Simulation summary

According to DFT (PBE), ordered Cd0.5Zn0.5 (11-20) in P-6m2, hexagonal (8.7 Å slab) has a N(E) within ~0.2 eV of EF of 0.409 states/eV per atom.
At the MACE-MPA-0 (machine-learned potential) level, Cu at the Mg position (Cu_{Mg}) in ordered Mg0.5Cd0.5Sn0.5Si0.5O3 in R3, rhombohedral (1/4 substitution) shows a substitution energy of 5.1 eV.
Experimentally, bulk ZnSe0.5Te0.5 (alloy, F-43m) has a band gap of 2.3 eV. At the DFT (PBEsol) level, ordered ZnSe0.5Te0.5 (11-20) in R3m, rhombohedral (4.1 Å slab) shows a computed energy gap of 2.4 eV.
At the optB88-vdW level, the (110) surface of CoNi2Cu2 in I4/mmm (7.0 Å film) (remark: doubtful: it includes the strain energy of another functional's geometry) shows a surface energy γ of 2.4 J/m².